Computed values

DFT-r2SCAN run on Cs3PuF7 (Cm) finished: Pu local moment = 3.52 μ_B
DFT-r2SCAN run on Sc4FeGa3 (P4/mmm) finished: Fe local moment = 2.28 μ_B
DFT-r2SCAN run on Zr4TiFe5 (P4/mmm) finished: Ti local moment = -1.04 μ_B
DFT-r2SCAN run on δ-Ti3Hg (Pm-3m) finished: Ti local moment = 1.13 μ_B
r2SCAN+rVV10 run on RbTl2NpCl6 (R3) finished: Np local moment = 3.68 μ_B
DFT-r2SCAN run on FePtCu (Imm2) finished: Fe local moment = 3.26 μ_B, Pt local moment = 0.32 μ_B, Cu local moment = 0.07 μ_B
DFT-r2SCAN run on KNa4Cu3F12 (Im-3) finished: Cu local moment = 0.51 μ_B, F local moment = 0.04 μ_B
DFT-r2SCAN run on CaRuO3 (I4/mcm) finished: Ru local moment = 1.12 μ_B
DFT-r2SCAN run on Hf6CoZn2 (P-62m) finished: Co local moment = 0.04 μ_B
r2SCAN+rVV10 run on Rb2NaEuCl6 (Fm-3m) finished: Eu local moment = 6.10 μ_B, Cl local moment = -0.03 μ_B
DFT-r2SCAN run on NaBaFeH6 (F-43m) finished: Fe local moment = 0.84 μ_B
r2SCAN+rVV10 run on CaLaN (P4/nmm) finished: Ca local moment = 0.04 μ_B
DFT-r2SCAN run on CrAl7 (Fm-3m) finished: Cr local moment = 3.24 μ_B
DFT-r2SCAN run on La5GaSn2 (I4/mcm) finished: Ga local moment = -0.05 μ_B, Sn local moment = -0.05 μ_B
DFT-r2SCAN run on Ni2Pd2Cu (Cmmm) finished: Ni local moment = 0.86 μ_B, Pd local moment = 0.19 μ_B
r2SCAN+rVV10 run on Cs4(O2)F3 (C2/c) finished: O local moment = 0.31 μ_B